Calculated properties

With r²SCAN+rVV10, we obtain for Sr2Bi4Ti5O18 in Aea2 a density ρ of 7.09 g/cc, an energy above the lowest-energy combination of other phases of 4 meV/atom and a cohesive energy (E_coh) of 5.86 eV per atom.